{"formula": "GaLiCsI3", "sg": "P21/m", "xc": "r2SCAN+rVV10", "electric field gradient V_zz at Cs [×10²¹ V/m²]": -2.10, "electric field gradient asymmetry η at the cesium nucleus": 0.04, "unsigned quadrupole coupling constant (QCC) of Cs [MHz]": 0.174, "frequency of the uppermost Cs NQR line [MHz]": 0.037, "electric field gradient V_zz at Li [×10²¹ V/m²]": -0.041, "electric field gradient asymmetry η at the lithium nucleus": 0.73}
{"formula": "C7H11NO7", "sg": "P21", "xc": "r2SCAN+rVV10", "electric field gradient V_zz at N [×10²¹ V/m²]": 2.79, "electric field gradient asymmetry η at the nitrogen nucleus": 0.27, "unsigned quadrupole coupling constant (QCC) of N [MHz]": 1.38, "frequency of the uppermost N NQR line [MHz]": 1.13}
{"formula": "Al2Th3C2", "sg": "I4/mmm", "xc": "r2SCAN meta-GGA", "electric field gradient V_zz at Al [×10²¹ V/m²]": -3.28, "electric field gradient asymmetry η at the aluminum nucleus": 0.00, "unsigned quadrupole coupling constant (QCC) of Al [MHz]": 11.6, "frequency of the uppermost Al NQR line [MHz]": 3.49, "electric field gradient V_zz at C [×10²¹ V/m²]": 0.71, "electric field gradient asymmetry η at the carbon nucleus": 0.00}
{"formula": "AlScO3 perovskite", "xc": "r2SCAN meta-GGA", "electric field gradient V_zz at Sc [×10²¹ V/m²]": -4.03, "electric field gradient asymmetry η at the scandium nucleus": 0.65, "unsigned quadrupole coupling constant (QCC) of Sc [MHz]": 21.4, "frequency of the uppermost Sc NQR line [MHz]": 4.38, "electric field gradient V_zz at Al [×10²¹ V/m²]": -0.62, "electric field gradient asymmetry η at the aluminum nucleus": 0.44}
{"formula": "Sn2V5Ta", "sg": "P-4m2", "xc": "r2SCAN meta-GGA", "electric field gradient V_zz at Ta [×10²¹ V/m²]": 3.20, "electric field gradient asymmetry η at the tantalum nucleus": 0.90, "unsigned quadrupole coupling constant (QCC) of Ta [MHz]": 246, "frequency of the uppermost Ta NQR line [MHz]": 48.0, "electric field gradient V_zz at Sn [×10²¹ V/m²]": -4.14, "electric field gradient asymmetry η at the tin nucleus": 0.38}
{"formula": "Al2ZnSe4", "sg": "P-42m", "xc": "r2SCAN meta-GGA", "electric field gradient V_zz at Zn [×10²¹ V/m²]": -1.12, "electric field gradient asymmetry η at the zinc nucleus": 0.00, "unsigned quadrupole coupling constant (QCC) of Zn [MHz]": 3.30, "frequency of the uppermost Zn NQR line [MHz]": 0.991, "electric field gradient V_zz at Al [×10²¹ V/m²]": 0.21, "electric field gradient asymmetry η at the aluminum nucleus": 0.25}
{"formula": "Ga2Rh7Ca3", "sg": "R-3m", "xc": "r2SCAN meta-GGA", "electric field gradient V_zz at Ga [×10²¹ V/m²]": -11.5, "electric field gradient asymmetry η at the gallium nucleus": 0.00, "unsigned quadrupole coupling constant (QCC) of Ga [MHz]": 47.4, "frequency of the uppermost Ga NQR line [MHz]": 23.7}
{"formula": "FeSrP", "sg": "P4/nmm", "xc": "r2SCAN+rVV10", "electric field gradient V_zz at P [×10²¹ V/m²]": -0.88, "electric field gradient asymmetry η at the phosphorus nucleus": 0.01}
{"formula": "Y6WO12", "sg": "R-3", "xc": "r2SCAN meta-GGA", "electric field gradient V_zz at Y [×10²¹ V/m²]": -13.5, "electric field gradient asymmetry η at the yttrium nucleus": 0.39, "electric field gradient V_zz at W [×10²¹ V/m²]": 15.8, "electric field gradient asymmetry η at the tungsten nucleus": 0.00}
{"formula": "NiPt3Ge", "sg": "Pnma", "xc": "r2SCAN meta-GGA", "electric field gradient V_zz at Ni [×10²¹ V/m²]": 6.43, "electric field gradient asymmetry η at the nickel nucleus": 0.45, "unsigned quadrupole coupling constant (QCC) of Ni [MHz]": 25.2, "frequency of the uppermost Ni NQR line [MHz]": 13.0, "electric field gradient V_zz at Ge [×10²¹ V/m²]": 7.56, "electric field gradient asymmetry η at the germanium nucleus": 0.10}
{"formula": "CdRb2Cl2F2", "sg": "I4/mmm", "xc": "r2SCAN+rVV10", "electric field gradient V_zz at Rb [×10²¹ V/m²]": 1.78, "electric field gradient asymmetry η at the rubidium nucleus": 0.00, "unsigned quadrupole coupling constant (QCC) of Rb [MHz]": 5.73, "frequency of the uppermost Rb NQR line [MHz]": 2.87, "electric field gradient V_zz at Cd [×10²¹ V/m²]": -4.18, "electric field gradient asymmetry η at the cadmium nucleus": 0.00}
{"formula": "CuAg2SbTe4", "sg": "I-42m", "xc": "r2SCAN+rVV10", "electric field gradient V_zz at Ag [×10²¹ V/m²]": -2.74, "electric field gradient asymmetry η at the silver nucleus": 0.00, "electric field gradient V_zz at Cu [×10²¹ V/m²]": 2.10, "electric field gradient asymmetry η at the copper nucleus": 0.00, "unsigned quadrupole coupling constant (QCC) of Cu [MHz]": 11.2, "frequency of the uppermost Cu NQR line [MHz]": 5.58}